{"compound": "substitution of NH₃ for H₂O in aqueous [Hg(NH₃)₂(H₂O)₃]²⁺ to form [Hg(NH₃)₃(H₂O)₂]²⁺", "method": "r²SCAN-D4/SMD//B3LYP-D4 with no outer waters", "remark": "the same calculation in ωB97M-V/SMD missed its lab check; the method's mean absolute error on like measurements is 8.8 log units", "log10 of the association constant at 25 °C": 2.2}
{"compound": "the aqueous equilibrium [Y(H2O)8]³⁺ + C2H4O7P2⁴⁻ ⇌ [Y(C2H5O7P2)(OH)(H2O)6]⁻ + H2O", "system": "ligand, in any protonation state: 1-hydroxyethane-1,1-diphosphonate", "method": "r²SCAN-D4/SMD//B3LYP-D4 with no outer waters", "remark": "the same calculation in ωB97M-V/SMD missed its lab check; the method's mean absolute error on like measurements is 8.8 log units", "log10 of the association constant at 25 °C": 29.4}
{"compound": "complexation equilibrium [Ni(H₂O)₆]²⁺ + Br⁻ ⇌ [NiBr(H₂O)₅]⁺ + H₂O in water", "method": "ωB97M-V/SMD//B3LYP-D4 with no outer waters", "remark": "this method missed its lab check; the method's mean absolute error on like measurements is 8.1 log units", "log10 of the association constant at 25 °C": 6.6, "ΔG°_rxn(25 °C) [kJ/mol]": -37.7}
{"compound": "the aqueous equilibrium [Ti(H2O)7]⁴⁺ + F⁻ ⇌ [TiF(H2O)5]³⁺ + 2 H2O", "method": "PBE0-D3(BJ)/SMD//B3LYP-D4 with 12 explicit outer waters", "remark": "the same calculation in ωB97M-V/SMD missed its lab check; the method's mean absolute error on like measurements is 2.2 log units", "log10 of the association constant at 25 °C": 18.1}
{"compound": "binding equilibrium C₆H₅O₇³⁻ + [Fe(H₂O)₆]²⁺ ⇄ [Fe(C₆H₅O₇)(H₂O)₃]⁻ + 3 H₂O (aqueous)", "system": "ligand, in any protonation state: citrate", "method": "ωB97M-V/SMD//B3LYP-D4 with 12 explicit outer waters", "remark": "this method missed its lab check; the method's mean absolute error on like measurements is 1.8 log units", "log10 of the association constant at 25 °C": 10.6, "ΔG°_rxn(25 °C) [kJ/mol]": -60.2}
{"compound": "[La(H₂O)₉]^3+ + SO₄^2- = [La(SO₄)(H₂O)₇]^+ + 2 H₂O (aqueous)", "system": "ligand, in any protonation state: sulfate", "method": "ωB97M-V/C-PCM//B3LYP-D4 with no outer waters", "remark": "the same calculation in ωB97M-V/SMD missed its lab check", "log10 of the association constant at 25 °C": 19.4}
{"compound": "reaction [Pd(H₂O)₄]²⁺ + C₆H₄N₃⁻ ⇌ [Pd(C₆H₄N₃)(H₂O)₃]⁺ + H₂O in aqueous solution", "system": "ligand, in any protonation state: benzotriazole", "method": "PBE0-D3(BJ)/SMD//B3LYP-D4 with no outer waters", "remark": "the same calculation in ωB97M-V/SMD missed its lab check; the method's mean absolute error on like measurements is 8.8 log units", "log10 of the association constant at 25 °C": 22.9}
{"compound": "reaction [Au(H₂O)₄]³⁺ + C₆H₅N₃ ⇌ [Au(C₆H₅N₃)(H₂O)₃]³⁺ + H₂O in aqueous solution", "system": "ligand, in any protonation state: benzotriazole", "method": "r²SCAN-D4/SMD//B3LYP-D4 with 12 explicit outer waters", "remark": "the same calculation in ωB97M-V/SMD missed its lab check; the method's mean absolute error on like measurements is 1.9 log units", "log10 of the association constant at 25 °C": 6.4}
{"compound": "reaction [Co(H₂O)₆]²⁺ + CHN₄⁻ ⇌ [Co(CHN₄)(H₂O)₅]⁺ + H₂O in aqueous solution", "system": "ligand, in any protonation state: tetrazolate", "method": "LC-ωPBE-D3(BJ)/SMD//B3LYP-D4 with no outer waters", "remark": "the same calculation in ωB97M-V/SMD missed its lab check; the method's mean absolute error on like measurements is 8.8 log units", "log10 of the association constant at 25 °C": 6.7}
{"compound": "solution-phase equilibrium H₂PO₄⁻ + [Cd(H₂O)₇]²⁺ ⇌ [Cd(H₂PO₄)(H₂O)₅]⁺ + 2 H₂O (solvent: water)", "system": "ligand, in any protonation state: phosphate", "method": "ωB97M-V/SMD//B3LYP-D4 with no outer waters", "remark": "this method missed its lab check; the method's mean absolute error on like measurements is 8.1 log units", "log10 of the association constant at 25 °C": 5.1, "ΔG°_rxn(25 °C) [kJ/mol]": -29.0}
{"compound": "substitution of C₆H₅N₃ for H₂O in aqueous [Pt(H₂O)₄]²⁺ to form [Pt(C₆H₅N₃)(H₂O)₃]²⁺", "system": "ligand, in any protonation state: benzotriazole", "method": "ωB97M-V/SMD//B3LYP-D4 with 12 explicit outer waters", "remark": "this method missed its lab check; the method's mean absolute error on like measurements is 1.8 log units", "log10 of the association constant at 25 °C": 10.9, "ΔG°_rxn(25 °C) [kJ/mol]": -62.1}
{"compound": "reaction [Co(H₂O)₆]²⁺ + CH₃O₃S⁻ ⇌ [Co(CH₃O₃S)(H₂O)₅]⁺ + H₂O in aqueous solution", "system": "ligand, in any protonation state: methanesulfonate", "method": "PBE0-D3(BJ)/SMD//B3LYP-D4 with 12 explicit outer waters", "remark": "the same calculation in ωB97M-V/SMD missed its lab check; the method's mean absolute error on like measurements is 2.2 log units", "log10 of the association constant at 25 °C": 3.1}
{"compound": "the aqueous equilibrium [Ce(H2O)8]³⁺ + C5H7O2⁻ ⇌ [Ce(C5H7O2)(H2O)7]²⁺ + H2O", "system": "ligand, in any protonation state: acetylacetonate", "method": "r²SCAN-D4/SMD//B3LYP-D4 with no outer waters", "remark": "the same calculation in ωB97M-V/SMD missed its lab check; the method's mean absolute error on like measurements is 8.8 log units; Ce's f orbital was held fixed, which can move it by several kJ/mol", "log10 of the association constant at 25 °C": 14.9}
{"compound": "the aqueous equilibrium [Zn(H2O)6]²⁺ + HPO4²⁻ ⇌ [Zn(HPO4)(H2O)5] + H2O", "system": "ligand, in any protonation state: phosphate", "method": "ωB97M-V/SMD//B3LYP-D4 with no outer waters", "remark": "this method missed its lab check; the method's mean absolute error on like measurements is 8.1 log units", "log10 of the association constant at 25 °C": 12.8, "ΔG°_rxn(25 °C) [kJ/mol]": -72.8}
{"compound": "substitution of C₃H₄N₂ for H₂O in aqueous [Zn(H₂O)₆]²⁺ to form [Zn(C₃H₄N₂)(H₂O)₅]²⁺", "system": "ligand, in any protonation state: pyrazole", "method": "PBE0-D3(BJ)/SMD//B3LYP-D4 with 12 explicit outer waters", "remark": "the same calculation in ωB97M-V/SMD missed its lab check; the method's mean absolute error on like measurements is 2.2 log units", "log10 of the association constant at 25 °C": 3.0}
{"compound": "complexation reaction [Cu(H₂O)₆]²⁺ + I⁻ → [CuI(H₂O)₄]⁺ + 2 H₂O in water", "method": "PBE0-D3(BJ)/SMD//B3LYP-D4 with no outer waters", "remark": "the same calculation in ωB97M-V/SMD missed its lab check; the method's mean absolute error on like measurements is 8.8 log units", "log10 of the association constant at 25 °C": 8.1}